Computed values

## Sc5Al2As (I4/mcm)
r2SCAN results
ρλ product along the least favorable axis: 33.9 ×10⁻¹⁶ Ω m²